| Compound | System | Functional | Remark | Result |
|---|---|---|---|---|
| SiH3N(CH3)2 adsorbed on a NiSi(111) surface terminated by nickel and silicon and already carrying 1.9 cyclopentadienyl ligands per square nanometer | 1.54 nm² of surface per periodic cell | rev-vdW-DF2 | an adsorbed state may be short-lived | adsorbate net charge from Bader charge analysis -0.07 e; adsorbate-induced work function change -0.25 eV; maximum harmonic vibrational wavenumber of the adsorbate 3068 cm^-1 |
| O3 adsorbed on Rh(211) precovered with 2.8 CH2CHCH2 per nm² | 1.07 nm² cell | rev-vdW-DF2 | an adsorbed state may be short-lived; it may split as it lands | adsorbate net charge from Bader charge analysis -0.89 e; adsorbate-induced work function change 0.28 eV; maximum harmonic vibrational wavenumber of the adsorbate 769 cm^-1 |
| HCO adsorbed on Ru(0001) precovered with 1.9 (MeCp) per nm² | 1.59 nm² cell | rev-vdW-DF2 | an adsorbed state may be short-lived | adsorbate net charge from Bader charge analysis -0.51 e; adsorbate-induced work function change 0.01 eV; maximum harmonic vibrational wavenumber of the adsorbate 2784 cm^-1 |
| Ir(hfac)(CO)2 adsorbed on Ir(211) precovered with 7.7 NH per nm² | 1.82 nm² cell, hfac: hexafluoroacetylacetonate | rev-vdW-DF2 | an adsorbed state may be short-lived; it may split as it lands | adsorbate net charge from Bader charge analysis -0.60 e; adsorbate-induced work function change 0.43 eV; maximum harmonic vibrational wavenumber of the adsorbate 3132 cm^-1 |
| TaCl5 adsorbed on Si(111)-(1×1)-Cl with monolayer Cl termination of the top Si atoms | molecular adsorption, coverage 0.87 nm⁻² | r2SCAN+rVV10 | - | Q_Bader(adsorbate), net 0.01 e; VL shift upon adsorption -0.01 eV |